W(110) (clean surface), surface W atom (bonded to 10 W, and to 2 C of the adsorbate; 0.1 Å above the adsorbate-free surface's top heavy atom) beside intact adsorbed pyrrole, coverage 0.88 per nm² | PBEsol ΔSCF on r²SCAN+rVV10 geometries (remark: its lab check passed, but had no case like this) | W 4f7/2 core-level binding energy (CLBE, Fermi-level reference, aligned to one measured peak) 31.49 eV | W 4f7/2 relative binding energy (substrate line set to zero) 0.10 eV